Simulation summary

half-Heusler SnCoV was studied in HSE06 + spin-orbit coupling, where its Seebeck coefficient at zero doping and T = 600 K equals -42 uV/K and its Seebeck coefficient at zero doping and T = 900 K equals -43 uV/K. Sc2Pt2Zn (P4/mbm) was studied in r2SCAN, where its electric field gradient V_zz at Pt equals 16.8 ×10²¹ V/m² and its η of the EFG at Pt equals 0.27. Within r2SCAN, Y2FeNiSi4 (Amm2) is found to have a Néel temperature T_N of 145 K, a mean-field transition temperature T_MF of 197 K, a Curie-Weiss temperature θ_CW of -175 K, a width of the magnon spectrum of 84 meV and a maximum magnon velocity of 45 km/s. Within r2SCAN + spin-orbit coupling, Cu₄Pd₄Ni (#139) is found to have a m_L(Pd) with spins along the c direction of 0.002 μB and an orbital moment per Pd atom (M ∥ a) of -0.001 μB. Substitutional C on the Zr site in baddeleyite (zirconium dioxide) was studied in r2SCAN with HSE06 band edges (remark: further charges may be stable), where its luminescence band width at 300 K for capture of a hole by the defect with charge -2 equals 1.00 eV. RbErO₂(0001)/6H SiC(0001)B was studied in r2SCAN+rVV10, where its work of separation equals 0.58 J m-2, its shortest nearest-neighbor distance across the interface equals 3.11 angstrom and its interface dipole equals -3.04 eV. SnAuZr₄C₂ (#187) was studied in r2SCAN, where its electric field gradient V_zz at Au equals -30.8 ×10²¹ V/m², its η of the EFG at Au equals 0.00, its magnitude of C_Q(Au) equals 407 MHz and its frequency of the uppermost Au NQR line equals 203 MHz. Within HSE06, V on Tb's site in TbSF (P4/nmm) (remark: 4f levels left out) is found to have a (+/0) level relative to the valence band maximum of 0.10 eV, a (+/0) level's depth below the conduction band minimum of 2.07 eV, a (0/−) level relative to the valence band maximum of 1.25 eV and a (0/−) level's depth below the conduction band minimum of 0.93 eV.